First-principles data

an O vacancy near the interface of SiO2 on Si0.75Ge0.25(001) strained to Si, 5.7 Å into the amorphous SiO2 from interface 1, total charge 0, reaction: Si-Si + H2 → Si-H + H-Si by HSE06 (remark: one path at one site in one model; not checked against measurements) → Ea,fwd 1.70 eV, Ea,rev 3.54 eV, energy of the final state relative to the initial state -1.84 eV
diamond cubic Si [Fd-3m], Sn on Si's site next to a vacancy of Si, charge +1, spin 1/2, about C2h symmetry, nucleus: Si with 4 Si at 2.36 to 2.39 Å, 3.92 Å from the atom with the most spin, mean of 2 alike by HSE06 (remark: sensitive to the k-mesh; the isotropic part lacks core polarization) → Fermi-contact hyperfine coupling a for silicon-29 -8.78 MHz, anisotropic ²⁹Si hyperfine constant b (A∥ = a + 2b) -2.08 MHz
OH-terminated amorphous SiO2 (4.1 OH nm⁻²), tetraisopropoxohafnium adsorbed on a full inhibitor layer of acetic acid (bound by AcOH + OH* → C2H3O2* + H2O; 3.4 per nm²), less one molecule per cell,, 1.45 nm² cell, gas at 10 Pa by transition-state theory on ωB97M-V//r2SCAN+rVV10 (remark: not checked against measurements; one patch of a glass that a learned potential made; the slab has a lower form; with estimated vibrations) → log10 of the equilibrium fractional coverage by the intact molecule at 250 °C, ignoring reactions -0.1
interstitial O in amorphous InGaZnO4 of low density (5.24 g/cm³), at a site where it rests at charge 0 as a peroxide ion, with O bonded to Zn at 2.11 Å, In at 2.21 Å, and O bonded to Ga at 1.90 Å, In at 2.25 Å, Fermi level at the conduction band minimum, against ½O2 by HISS (remark: a learned potential made the glass; not checked against measurements, and a related check on crystals missed; one site in one model) → formation energy of the defect in the 0 charge state 0.89 eV, formation energy of the defect in the -2 charge state -1.76 eV
TiO2:Al,H (rutile, 1 Al_Ti + 1 H_i in 8 f.u.), lowest arrangement found, (110) film at 0% biaxial strain, space group P1, the ideal rutile cell's axes a ≤ b by PBEsol on r2SCAN+rVV10 geometries (remark: not checked against measurements) → average BEC of O along a -2.77 e, mean Born charge of oxygen in the b direction -2.84 e, Born effective charge along c averaged over all O ions -3.30 e, average BEC of H along a 0.76 e, mean Born charge of hydrogen in the b direction 0.59 e, Born effective charge along c averaged over all H ions 0.46 e
GeSi3 [P-4m2], Be on Ge's site, an ordered alloy by HSE06 → d_min(Be–Si), q = -1 2.20 angstrom, Be dopant offset from the lattice site at q = -1 0.03 angstrom, d_min(Be–Si), q = -2 2.20 angstrom, Be dopant offset from the lattice site at q = -2 0.02 angstrom
gas-phase ion-pair formation e⁻ + SiH2(iPr) → SiH2⁻ + iPr⁺ + e⁻ by PBE0-D3(BJ)//ωB97X-D3(BJ) (remark: not checked against measurements) → 0 K thermochemical threshold energy 8.68 eV
gaseous CHBr, name: bromomethylene by B2GP-PLYP-D3(BJ)//ωB97X-D3(BJ) (remark: not checked against measurements; a ground state's spin is unsure) → vertical electron affinity EA_v 1.19 eV, adiabatic electron affinity 1.48 eV
amorphous In-Ga-Zn oxide (In:Ga:Zn = 5:1:3), O atom (bonded to 2 In and 2 Zn; 3.95 Å from the defect) at interstitial H (charge -1; as a hydroxyl; nearest metals Ga at 2.4 Å, Ga at 2.5 Å, In at 2.6 Å, Zn at 3.0 Å and In at 3.1 Å) by LAK on r2SCAN geometries (remark: such values missed their lab check; a learned potential made the glass; it may ionize in a larger cell; metals trap two of the electrons, and in HSE06 such forms are almost never as stable as charge +1; includes a lasting rearrangement of the glass) → ¹⁷O QCC (C_Q) -2.34 MHz
one added water molecule (whole or as two hydroxyls) in amorphous In-Ga-Zn oxide (In:Ga:Zn = 10:1:1), mean over sites beside voids, Fermi level at the conduction band minimum, against water vapour by HSE06 (remark: a learned potential made the glass; not checked against measurements, and a related check on crystals missed; without dispersion) → formation energy (charge 0, as two hydroxyls) -1.20 eV, formation energy (charge 0, as a whole molecule) -0.48 eV
fourth intermediate in the aqueous cleavage of the Si-O bond of SiF3-OGe(OH)3 (a cluster model of SiGe's oxide) by water (helped by H3PO4), 3 further explicit waters, etchant at 1 mol/L, associative path; at this point: adduct by B3LYP-D4/C-PCM → Si(central)–O(leaving) bond length 1.662 angstrom
rocksalt magnesia, N_{O}, charge +1, spin 1, about D3d symmetry by r2SCAN on HSE06 geometries (remark: such values missed their lab check; not corrected for spin contamination) → ZFS parameter D (spin-spin only) 34460 MHz, magnitude of the zero-field splitting parameter E (spin-spin contribution only) 0.00 MHz
free-standing (111) slab of polar orthorhombic (Pca21) ZrO2 with 5 cation layers, polar axis c, with 6 H2O taken up on each face per 46 Å² cell by LDA on r2SCAN+rVV10 geometries (remark: the same calculation in r2SCAN+rVV10 missed its lab check; includes the effect of the field from its faces' net charge) → average adsorption energy E_ads per H2O molecule, referenced to the clean slab (negative if favourable) -1.336 eV
diamond (carbon), Fe_{i}, charge -1, 1 unpaired electron, no free-carrier scattering, 1e20 defects/cm³, 300 K, relaxation-time approximation by r2SCAN + T-matrix and Boltzmann transport (remark: this method missed its lab check on dopants that give free carriers; leaves out scattering by the defect's spin or reorientation; rough, as its spin state depends on the k-points) → phonon frequency f_50 at 50% of the accumulated κph 10 THz, phonon MFP Λ at κ_cum/κL = 50% 71 nm
Sn-for-In substitution with H introduced near the bixbyite In2O3(001)/amorphous Al2O3 heterointerface, 0.9 Å into the bixbyite In2O3 from interface 1 by HSE06 (remark: one site in one model; the passivant doesn't stay bonded at the defect; its depth differs with its charge) → total spin magnetisation in charge state +1 1 μB, largest Hirshfeld atomic magnetic moment, on H, in charge state +1 0.42 μB
Hf0.5Zr0.5O2 + 3.12 at.% Ca (cation basis), orthorhombic Pbca, antipolar, with 1.56% of O sites empty to balance the dopant charge, clamped to the polar phase's (001) plane at +3% biaxial strain, in its own lowest orientation, one quasi-random Zr16Hf15CaO63 cell by HSE06 on r2SCAN+rVV10 geometries (remark: not checked against measurements) → relative energy with respect to the ferroelectric Pca2_1 film -20.6 meV per formula unit
fifth intermediate in the aqueous cleavage of the Si-N bond of Si(NH2)2F-NHSiH3 (a cluster model of silicon nitride) by water, 6 further explicit waters, in pure water, associative path; at this point: adduct by B3LYP-D4/C-PCM → Si(central)–N(leaving) bond length 2.011 angstrom, new Si–O bond length 1.604 angstrom, bond angle between the newly attached and departing groups 93 deg
β-trisilicon tetranitride [P6_3/m, hexagonal], Ti_{Si}-C_{Si} pair, charge +1, C1 symmetry by r²SCAN → mean C–N distance (defect C to 3 N neighbours) 1.379 angstrom, net μ_spin 1 μB
ethylenediamine-assisted hydrolysis of the Si–N bond in the silicon nitride cluster model Si(NHSiH3)3-NH2 in aqueous solution, 3 further explicit waters, etchant at 1 mol/L, associative path by ωB97M-V/C-PCM//B3LYP-D4 (remark: this method missed its lab check; the change with temperature is unreliable; ωB97M-V's Si-N barriers are far below those from measured etch rates) → log10 of the pseudo-first-order Eyring rate constant per bond in s⁻¹ at 80 °C and 1 mol/L etchant 0.6
Ru(0001) with adsorbed SiHOC(CF3)(CHC(CF3)(O)) by rev-vdW-DF2 → Si–H bond length in the adsorbate 1.50 angstrom, largest C-F bond length inside the adsorbate 1.38 angstrom
H-free amorphous silicon oxycarbide with 9 at.% C (Si42C10O64 model), reaction Si-C + H2 → Si-H + H-C of one molecule with one Si-C bond, at one 1.89 Å bond picked as typical, with the attacked Si bonded to 2 O and 2 C, and the leaving C to 4 Si at angles of 84°, 103° and 112° to the bond by PBE0-D3(BJ) on r2SCAN+rVV10 geometries (remark: barely checked against measurements; the glass is a bond-switching model; other bonds change too; probably about 0.2 eV too low, to judge by coupled cluster on molecules) → energy of the transition state with respect to the separated reactants (free molecule and glass) 3.02 eV, barrier height from the molecule's lowest-energy configuration adjacent to the bond 2.81 eV
Au [Fm-3m], in shear on (110) along [001], other stresses relaxed by PBEsol → τ_true at shear strain γ = 1.4% 0.46 GPa, τ_true at shear strain γ = 3.5% 1.17 GPa, τ_true at shear strain γ = 7% 2.18 GPa
hexafluorobutadiene adsorbed on fluorinated monoclinic HfO2(001), with 7.6 bridging F per nm², coverage 0.95 per nm², reacted: split into C4F5 (on Hf and O) and F (on Hf), 1 C-F bond opened by ωB97M-V//r2SCAN+rVV10 (remark: not checked against measurements; one of several forms of this termination; the surface is metastable, as it has a lower form; other products may be lower) → E_ads for reactive adsorption from the gas phase (negative if exothermic) -2.29 eV
gaseous MoOClBr, name: bromochlorooxomolybdenum by PBE0-D3(BJ)//ωB97X-D3(BJ) (remark: not checked against measurements) → ionisation energy (vertical) 9.36 eV, adiabatic ionisation potential (AIP) 9.08 eV, vertical electron affinity EA_v 1.91 eV, adiabatic electron affinity 2.00 eV, anion vertical electron detachment energy (VEDE) 2.09 eV
a-SiCN:H with 21 at.% H (modeled as Si46N32C26H28), one CH4 molecule, at one cell's bottleneck, in a ring of 10 Si, 4 C and 6 N atoms, centred 1.18 Å from the nearest atom of the undisturbed glass, closest contact H to H 1.65 Å by r2SCAN on r2SCAN+rVV10 geometries (remark: not checked against measurements; the glass is a bond-switching model; for the intact gas, which may also react with the glass) → energy barrier for permeation from the gas phase to the highest saddle point on the most favourable path through the glass 3.21 eV, overall diffusion barrier along the optimal minimum-energy path (MEP) through the glass, referenced to the lowest-energy site 2.67 eV
hexagonal gallium(III) nitride, Ir_{i}, in its lowest form at each charge by r²SCAN (remark: not checked against measurements) → minimum principal component of the elastic dipole tensor for q = 0 (positive = expansive) 23.6 eV, middle principal value of the elastic dipole tensor Pij at q = 0 (positive = expands the crystal) 27.8 eV, highest principal component of the elastic dipole tensor, P_max (charge state 0, positive for expansion of the host) 34.2 eV
a-InGaZnO (In:Ga:Zn = 1:1:2), O atom (neighbours Ga at 1.83 Å (which has 4 O), Zn at 2.16 Å (5 O), Zn at 2.18 Å (5 O), In at 2.19 Å (5 O); 3.35 Å from the defect) at an O vacancy (charge +2; the missing O was bonded to 2 In and 2 Zn; nearest metals Zn at 1.7 Å, In at 2.6 Å, Ga at 3.0 Å, Zn at 3.1 Å and Zn at 3.2 Å) by LAK ΔSCF on r2SCAN geometries (remark: not checked against measurements; a learned potential made the glass; includes a lasting rearrangement of the glass; without the cell's charged background, about 0.2 eV higher per unit of positive charge) → O 1s BE shift vs. mean O BE of the defect-free film 0.56 eV
Ni/Si-terminated NiSi(111) with adsorbed SiH2F2 by rev-vdW-DF2 (remark: this method missed its lab check) → ΔE_ads (negative for stable adsorption) -0.27 eV, reaction energy to form it from the gases HF, SiH4 and H2 -2.74 eV
gaseous Si(NMe2)3(OiPr), name: tris(dimethylamino)(isopropoxy)silane by ωB97X-D3(BJ) → central atom–ligand distance d(Si–N) 1.719 angstrom, Si–O distance 1.649 angstrom, minimum N-Si-N angle 106 deg, largest N–Si–N bond angle 114 deg, smallest N–Si–O valence angle 103 deg, θ_max(N–Si–O) 115 deg
Cr⁻ production from gas-phase CrS by electron attachment with S atom loss by ωB97M-V//ωB97X-D3(BJ) (remark: not checked against measurements; spin-contaminated) → 0 K thermochemical threshold energy 2.54 eV
YIr4B4 [P4_2/n, tetragonal], r2SCAN structure by r2SCAN + spin-orbit coupling + Boltzmann transport with a constant mean free path (remark: the same calculation in r2SCAN missed its lab check; so anisotropic that a polycrystal's value can lie far from the mean) → Hall carrier concentration nH at 295 K (from the magnitude of the mean RH) 0.948 ×10²² cm⁻³, 295 K Hall mobility per nm of MFP 2.01 cm²/(V s)
Si–C bond cleavage by aqueous F⁻ in the low-k organosilicate cluster model Si(OSiH3)(OH)2-CH3, 3 further explicit waters, etchant at 1 mol/L, associative path by PBE0-D3(BJ)/SMD//B3LYP-D4 (remark: this method missed its lab check) → Gibbs free energy barrier at 25 °C (largest rise from the reactants or any preceding minimum) 163.1 kJ mol⁻¹, log10 of the pseudo-first-order Eyring rate constant per bond in s⁻¹ at 25 °C and 1 mol/L etchant -15.8